Computed values

NbWS3Se in Pm, neutral Se vacancy, 36-atom cell, from the pure elements; rVV10; defect formation energy 2.46 eV
W-Pt compound WPt₁₂ in Im-3, neutral Pt vacancy (V_Pt), 26-atom cell, W-rich; SevenNet-l3i5 (machine-learned potential); defect formation energy 0.97 eV
CuIn₅Se₈ (copper indium selenide) in C2, neutral Se vacancy (V_Se) (site 3 of 4), 28-atom cell, from the pure elements; GGA-PBEsol (remark: doubtful); defect formation energy 1.48 eV
Zr-Fe-Ga compound Zr₆FeGa₂ in P-62m, neutral Fe-on-Zr antisite (Fe_Zr) (14-fold site), 27-atom cell, from the pure elements; r2SCAN+rVV10 (remark: doubtful: it includes the strain energy of another functional's geometry); defect formation energy 0.79 eV
Ga₆N₂P₃As in P3m1, neutral P vacancy (V_P) (site 1 of 3), 36-atom cell, from the pure elements; r2SCAN+D3(BJ)-ATM; defect formation energy 3.16 eV
Ni-Sn compound NiSn₂ in Fm-3m, neutral Sn vacancy (V_Sn), 24-atom cell, Ni-rich; r²SCAN (remark: doubtful); defect formation energy 0.86 eV
Al₂Ga₂NP₃ in R3m, neutral P vacancy (V_P) (next to 3 Al and 1 Ga), 32-atom cell, from the pure elements; SevenNet-l3i5 (machine-learned potential); defect formation energy 3.23 eV
Ca-Au-Ag compound CaAu₄Ag₂ in I4/mmm, neutral Ag self-interstitial (Agᵢ), 28-atom cell, from the pure elements; HSE (remark: doubtful: it includes the strain energy of another functional's geometry); defect formation energy 2.54 eV
Ni-Cu-Al compound Ni₄Cu₃Al in Pmm2, neutral Cu vacancy (V_Cu) (site 3 of 3), 32-atom cell, from the pure elements; HSE (remark: doubtful: it includes the strain energy of another functional's geometry); defect formation energy 1.26 eV
Mg-Pd-Zn compound MgPd₂Zn in I4/mmm, neutral Mg-on-Zn antisite (Mg_Zn), 32-atom cell, from the pure elements; HSE (remark: doubtful: it includes the strain energy of another functional's geometry); defect formation energy -0.15 eV
W-Rh-Zn compound W₂Rh₃Zn in P4/mmm, neutral Zn-on-Rh antisite (Zn_Rh) (next to 4 Rh, 4 W and 4 Zn), 24-atom cell, from the pure elements; PET-OMat-S (machine-learned potential); defect formation energy 0.86 eV
Hf-Ti-Cr compound HfTiCr₄ in F-43m, neutral Cr-on-Ti antisite (Cr_Ti), 24-atom cell, from the pure elements; GGA-PBEsol; defect formation energy 1.26 eV
Mg₇ZnO₈ (magnesium zinc oxide) in Cm, neutral O vacancy (V_O) (site 2 of 8), 32-atom cell, from the pure elements; GGA-PBEsol; defect formation energy 5.38 eV
Zr₂Ti₂CrN₅ (zirconium titanium chromium nitride) in I4mm, neutral Ti vacancy (V_Ti) (site 1 of 2), 50-atom cell, from the pure elements; r2SCAN+rVV10 (remark: not the ground state); defect formation energy 3.53 eV
Y-Pt-In compound Y₆PtIn₂ in P-62m, neutral In vacancy (V_In), 27-atom cell, from the pure elements; MACE-MPA-0 (machine-learned potential); defect formation energy 2.16 eV
Hf4C3O in Cmmm, neutral C interstitial, 32-atom cell, from the pure elements; r²SCAN; defect formation energy 3.74 eV
Ba-Zn-Ga-Sn compound Ba₂Zn₃Ga₄Sn in P-4m2, neutral Ba self-interstitial (Baᵢ), 30-atom cell, from the pure elements; r²SCAN; defect formation energy 2.62 eV
Hf-Pt-In compound Hf₆PtIn₂ in P-62m, neutral In-on-Hf antisite (In_Hf) (14-fold site), 27-atom cell, from the pure elements; GGA-PBEsol; defect formation energy 0.18 eV
SrCu₃O₄ (strontium copper oxide) in P4/mmm, neutral Sr self-interstitial (Srᵢ), 32-atom cell, from the pure elements; MACE-MPA-0 (machine-learned potential); defect formation energy -3.16 eV
AlGa₆AsSb₆ in Imm2, neutral Al self-interstitial (Alᵢ), 28-atom cell, from the pure elements; r²SCAN; defect formation energy 2.74 eV
CaYIr2Ga in C2, neutral Ir vacancy, 35-atom cell, from the pure elements; optPBE-vdW (remark: doubtful: it includes the strain energy of another functional's geometry); defect formation energy 1.82 eV
GeSiCSn in I212121, neutral Si-on-C antisite, 32-atom cell, from the pure elements; PET-OMAD-S (machine-learned potential); defect formation energy -0.21 eV
Hf-Mo-Fe compound Hf₂MoFe₃ in R-3m, neutral Mo-on-Hf antisite (Mo_Hf), 24-atom cell, from the pure elements; SevenNet-0 (machine-learned potential) (remark: not the ground state); defect formation energy 1.08 eV
Zr₂TiNi₄Sb₄ (zirconium titanium nickel antimonide) in I-42m, neutral Zr vacancy (V_Zr), 33-atom cell, from the pure elements; r2SCAN+rVV10 (remark: doubtful: it includes the strain energy of another functional's geometry); defect formation energy 4.20 eV